First-principles data

* LaZr2Sn (space group Cmcm), (001) surface, 6.6 Å film: PBEsol surface energy per unit area 1.43 J/m²
* TaNbInC (space group P-6m2), (11-20) surface plane, 4.7-Å-thick slab: SG4 DOS near EF (about ±0.2 eV) 0.509 states/eV per atom
* TaNb2AlB8 (space group P6/mmm), V substituting for Ta, 1 in 4: AM05 (remark: doubtful: it includes the strain energy of another functional's geometry) substitution energy E_sub -0.12 eV
* Al₃NPAs (space group P1): r2SCAN calculated energy gap between occupied and unoccupied states 0.000 eV
* TiNi2Cu (space group Pmmn), Zr substituting for Ti, 1 in 8: PBEsol substitution energy E_sub 0.20 eV
* LaRhAl₂ (space group Cmcm): PBEsol formation energy from the elements -0.77 eV per atom
* NbRh (space group P2₁/m): GAM (remark: doubtful: it includes the strain energy of another functional's geometry) formation energy from the elements -0.31 eV per atom
* Hf₃Zr₂S₅Se₅ (space group P3m1), neutral antisite sulfur on the selenium sublattice (site 1 of 5), supercell size: 45 atoms, reference: pure elements: HSE06+D3(BJ) (remark: doubtful: it includes the strain energy of another functional's geometry) E_form -0.42 eV
* orthorhombic Cu₂ZnSiS₄, tin-on-copper substitution, 1 out of 8: HSE06 (remark: doubtful: it includes the strain energy of another functional's geometry) substitution energy E_sub 3.26 eV
* SnGe3 (space group P2/m), (100) surface, 6.8 Å film, hydrogen-capped: PBEsol (remark: doubtful: a label or description may not fit the structure that was computed) electron affinity (EA) 4.35 eV
* Sc2TaNbGe2 (space group P-4m2), (001) surface, 14.7 Å film: LDA DOS near EF (about ±0.2 eV) 0.910 states/eV per atom
* CaPtGe (space group P213), Sr substituting for Ca, 1 in 8: MACE-MPA-0 (machine-learned potential) substitution energy E_sub -0.09 eV